DFT results

P on the Ni site at the (111) twin boundary in MnP-type NiSi (areal solute density 0.88 atoms/nm²) was studied in RPBE (remark: not checked against measurements), where its most-stable-site segregation energy, bulk NiSi same-site reference, negative when bound equals -1.24 eV.